{"formula": "Ba2MnUO6", "sg": "Fm-3m", "case": "transition: Curie", "xc": "r2SCAN+U fit to orders, Monte Carlo", "Curie temperature by the fit to orders [K]": 46, "measured": "Curie temperature = 55 K"}
{"formula": "CrThSe₃", "sg": "Pnma", "xc": "r2SCAN fit to orders, Monte Carlo", "Curie temperature by the fit to orders [K]": 88}
{"formula": "ordered NiBr₀.₅Cl₁.₅", "sg": "R-3m", "case": "transition: Curie", "xc": "r2SCAN+U fit to orders, Monte Carlo", "Curie temperature by the fit to orders [K]": 18}
{"formula": "LiCo₂CrO₄", "sg": "P2/m", "case": "transition: Curie", "xc": "r2SCAN+U fit to orders, Monte Carlo", "Curie temperature by the fit to orders [K]": 169}
{"formula": "KMnCrF6", "sg": "F-43m", "xc": "r2SCAN+U fit to orders, Monte Carlo", "Curie temperature by the fit to orders [K]": 71}
{"formula": "KV(SO₄)₂", "sg": "R-3", "xc": "r2SCAN+U fit to orders, Monte Carlo", "Curie temperature by the fit to orders [K]": 2}
{"formula": "FeCr(BO₃)₂", "sg": "R-3", "case": "transition: Curie", "xc": "r2SCAN+U fit to orders, Monte Carlo", "Curie temperature by the fit to orders [K]": 169}
{"formula": "Mn₂FeSbO₆", "sg": "R3", "case": "transition: Curie", "xc": "r2SCAN+rVV10 fit to orders, Monte Carlo", "Curie temperature by the fit to orders [K]": 492}
{"formula": "CoMnFe2O6", "sg": "R3", "case": "transition: Curie", "xc": "r2SCAN+U fit to orders, Monte Carlo", "Curie temperature by the fit to orders [K]": 526}
{"formula": "Rb3Co2O5", "sg": "Pm", "case": "transition: Curie", "xc": "r2SCAN+U fit to orders, Monte Carlo", "Curie temperature by the fit to orders [K]": 353}
{"formula": "LiAlVO3", "sg": "C2", "case": "transition: Curie", "xc": "r2SCAN fit to orders, Monte Carlo", "Curie temperature by the fit to orders [K]": 486}
{"formula": "MnBr2", "sg": "P-1", "case": "transition: Curie", "xc": "r2SCAN+U+rVV10 fit to orders, Monte Carlo", "Curie temperature by the fit to orders [K]": 42}
{"formula": "Mn3F8", "sg": "P-1", "xc": "r2SCAN+U fit to orders, Monte Carlo", "Curie temperature by the fit to orders [K]": 81}
{"formula": "MnCl₂", "sg": "P2/m", "case": "transition: Curie", "xc": "r2SCAN+U fit to orders, Monte Carlo", "Curie temperature by the fit to orders [K]": 50}
{"formula": "CoMnSe₂", "sg": "I-42d", "case": "transition: Curie", "xc": "r2SCAN fit to orders, Monte Carlo", "Curie temperature by the fit to orders [K]": 314}
{"formula": "Ac₂CoMnO₆", "sg": "C2/m", "case": "transition: Curie", "xc": "r2SCAN+U fit to orders, Monte Carlo", "Curie temperature by the fit to orders [K]": 361}
{"formula": "VO2(M1)", "sg": "P21/c", "xc": "r2SCAN+U fit to orders, Monte Carlo", "Curie temperature by the fit to orders [K]": 82}
{"formula": "Cs₃Co₄O₈", "sg": "P-4", "case": "transition: Curie", "xc": "r2SCAN+U fit to orders, Monte Carlo", "Curie temperature by the fit to orders [K]": 903}
{"formula": "CoReO₄Br", "sg": "P6₃mc", "case": "transition: Curie", "xc": "r2SCAN fit to orders, Monte Carlo", "Curie temperature by the fit to orders [K]": 13}
{"formula": "CoMn₂Fe₃O₈", "sg": "R-3m", "case": "transition: Curie", "xc": "r2SCAN fit to orders, Monte Carlo", "Curie temperature by the fit to orders [K]": 687}
{"formula": "Ra₃Fe₂O₇", "sg": "Ccce", "xc": "r2SCAN+U fit to orders, Monte Carlo", "Curie temperature by the fit to orders [K]": 148}
{"formula": "NiFe2F6", "sg": "C2/m", "case": "transition: Curie", "xc": "r2SCAN+U fit to orders, Monte Carlo", "Curie temperature by the fit to orders [K]": 33}
{"formula": "Na2MnF4", "sg": "P1", "case": "transition: Curie", "xc": "r2SCAN fit to orders, Monte Carlo", "Curie temperature by the fit to orders [K]": 40}
{"formula": "ZnFe₅O₈", "sg": "F-43m", "case": "transition: Curie", "xc": "r2SCAN+U fit to orders, Monte Carlo", "Curie temperature by the fit to orders [K]": 173}